Simulation summary

formula, symmetry, method, result
Rh2NbGa intermetallic, I4/mmm, r²SCAN, "electrons per atom (filled shells, Rh 4d) 8.2; band centre from the Fermi level (filled shells, Rh 4d) -3.32 eV; electrons per atom (filled shells, Nb 4d) 4.0; band centre from the Fermi level (filled shells, Nb 4d) -3.47 eV; electrons per atom (filled shells, Ga 4s) 1.1; band centre from the Fermi level (filled shells, Ga 4s) -7.75 eV"
GaS2Sc6Te3, C2/m, r²SCAN, "electrons per atom (filled shells, Sc 3d) 1.9; band centre from the Fermi level (filled shells, Sc 3d) -2.75 eV; electrons per atom (filled shells, Ga 4s) 1.3; band centre from the Fermi level (filled shells, Ga 4s) -6.55 eV; electrons per atom (filled shells, Ga 4p) 2.8; band centre from the Fermi level (filled shells, Ga 4p) -1.68 eV"